First-principles data

- MoTe2, Bi substituting for Te in a sheet, 1 in 24: r²SCAN+rVV10 energy of substitution 1.6 eV
- Ta6CN2 (P-31m, No. 162), N-site F, 1 in 6: SevenNet-l3i5 (machine-learned potential) energy of substitution 1.3 eV
- Sn2SiGe3 (P3m1, No. 156), Ge-site P (next to 1 Si and 3 Sn), 1 in 12: GGA-PBEsol energy of substitution 0.1 eV
- ZrTi3Si8 (Amm2), Ge substituting for Si (next to 4 Si and 4 Ti), 1 in 24: PET-OMat-S (machine-learned potential) energy of substitution 0.3 eV
- MgZnCl4 (C2/m, No. 12), Mg-site Bi, under +1.6% of biaxial strain in the (100) plane ({0001} on the underlying hexagonal axes), 1 in 6: r²SCAN+rVV10 (remark: doubtful: it includes the strain energy of another functional's geometry) energy of substitution 5.3 eV
- Ti2TaNbRu4 (P4/mmm, No. 123), Ta-site Bi, 1 in 4: GGA-PBE (remark: doubtful: it includes the strain energy of another functional's geometry) energy of substitution 1.9 eV
- AuCu3Sn4 (P2/m, No. 10), Sn-site Al (next to 2 Au and 4 Cu), 1 in 16: GGA-PBE energy of substitution -0.1 eV
- MgInAlO4 (Imma), Ge substituting for Al, 1 in 4: SCAN (remark: doubtful: it includes the strain energy of another functional's geometry) energy of substitution 5.8 eV
- low quartz (SiO2), Si-site Ga, 1 in 9: GGA-PBE energy of substitution 5.6 eV
- InGaP2 (P3m1, No. 156), In-site Cd (site 3 of 3), 1 in 9: PET-OMat-S (machine-learned potential) energy of substitution 0.8 eV
- In3Al5P8 (Cm, No. 8), Al-site Ge (site 4 of 5), 1 in 10: PET-OMat-S (machine-learned potential) energy of substitution 1.5 eV
- B12AsP (R3m, No. 160), B-site Si (site 1 of 4), 1 in 48: MACE-MPA-0+D3(BJ) (machine-learned potential) energy of substitution 2.2 eV
- 4H-SiC (P63mc), Sb substituting for Si (site 1 of 2), 1 in 16: GGA-PBE energy of substitution 4.8 eV
- ZnWO4 (P2/c), N substituting for O (2-fold site), 1 in 16: r²SCAN energy of substitution 4.9 eV
- GeSb2SeTe3, Te-site I (next to 3 Ge) in a sheet, 1 in 12: GGA-PBEsol energy of substitution -0.3 eV
- GeSi2 (P3m1, No. 156), Ge-site Bi (site 1 of 4), 1 in 12: PET-OMat-S (machine-learned potential) energy of substitution 1.6 eV